## Ba₄HfO₆ in R-3c, B interstitial (Bᵢ)
r²SCAN results
binding energy for single-B insertion: -2.59 eV
relaxation volume of one B interstitial: 18.2 Å³
B-induced change in net cell magnetic moment (one atom added): 1 μ_B

## tetradymite-type Hf₂PTe₂
r2SCAN+rVV10 results
shear modulus μ: 30 GPa
elastic modulus: 74 GPa

## YbNi5 in P6/mmm
r²SCAN results
remark: the magnetic order is undecided
site magnetic moment (max.): 0.58 μ_B
magnetization: 0.41 T
absolute value of the spin polarization at EF: 79 %
energetic preference for ferromagnetism over the lowest-lying alternative ordering: 2 meV per magnetic atom
observed: saturation moment per atom = 0.6 μB (CaCu5 type, along c, saturation moment per rare earth ion, Ni non-magnetic)

## BaTe₂ in I4/mcm
r2SCAN+rVV10 results
mean atomic volume: 39 Å3/atom

## AgMg₂InTe₄ in I-42m
HSE06 results
computed smallest direct gap: 2.03 eV
computed band gap in the presence of spin-orbit coupling: 1.77 eV
calculated density: 4.77 g/cc
E_hull (compound itself excluded from the hull): 5 meV/atom

## Nd2PdTe3 in Pnma
r2SCAN+rVV10 results
calculated density: 7.67 g/cc
E_hull (compound itself excluded from the hull): -9 meV/atom

## Ta2N in P-31m, (11-21) surface
RPBE results
DFT-RPBE adsorption energy E_ads of H: -1.061 eV

## Re2B3 in P63/mmc, (10-10) surface
r²SCAN results
surface energy γ: 3.4 J m⁻²

## TaMoN in P4/nmm
GGA-PBEsol results
net magnetization: 0.0 μB/atom

## Ta8Sn in I4/mmm
r²SCAN results
net magnetization: 0.0 μB/atom

## NiMnSiO₄ in Pnma
HSE06 results
mean atomic volume: 11 Å3/atom

## NaFeAs₂O₇ in P2₁/c
r2SCAN+U results
enthalpy of formation: -1.6 eV/atom

## BiSc₈S₄ in I4/m
r2SCAN+rVV10 results
elongation of the equilibrium crystal shape: 1.19
Wulff shape flatness: 1
fractional area of the dominant set of symmetry-equivalent faces on the Wulff polyhedron: 40 %
mean specific surface energy of the Wulff polyhedron: 1.02 J m⁻²
energy of formation of a 5 nm nanocrystal: -1.201 eV/atom
sphericity of the equilibrium crystal shape: 0.93

## tetrarooseveltite (BiAsO₄)
r²SCAN results
minimum anti-site pair energy: 4.54 eV

## La8Ti7Sb8SiO48 in P312, (10-10) surface
r²SCAN results
remark: may be polar
surface energy γ: 1.5 J m⁻²

## Cu₇Au in Fm-3m
r²SCAN results
mean atomic volume: 12 Å3/atom

## ScTe in P63/mmc
r²SCAN results
calculated density: 5.64 g/cc
E_hull (compound itself excluded from the hull): 19 meV/atom
E_coh per atom: 4.47 eV/atom
DOS at the Fermi level: 0.59 per eV per atom
observed: ScTe (hexagonal, P63/mmc): density = 5.65 g/cm³ (298 K)

## ordered CaGe₀.₉₃₇₅Si₀.₀₆₂₅O₃ in P-1
r2SCANh results
computed band gap: 3.9 eV

## TlCaBr₃ in Cmcm
HSE06 results
computed band gap: 4.6 eV

## Ca₇Sn₁₆ReO₃₂ in Cm
r²SCAN results
mean atomic volume: 15 Å3/atom

## Ba₅Ga₄Se₁₀ in C2
r²SCAN results
calculated density: 5.05 g/cc
E_hull (compound itself excluded from the hull): 42 meV/atom
E_coh per atom: 4.05 eV/atom

## YMg₄Ga₂ in Cmmm, (010) surface plane
r²SCAN results
ΔE_ads of undissociated N₂ at the r²SCAN level: -0.55 eV

## Zr₁₀Si₃Sb₃ in P-62m, Cl interstitial (Clᵢ)
r²SCAN results
binding energy for single-Cl insertion: 2.42 eV
relaxation volume of one Cl interstitial: 8.2 Å³
Cl-induced change in net cell magnetic moment (one atom added): 0.00 μ_B

## microcline KAlSi₃O₈, (100) surface plane
r²SCAN results
surface energy γ: 1.1 J m⁻²